SG4 predicts that InBi2O4F [C2/m, No. 12] has a calculated energy band gap of 2.30 eV.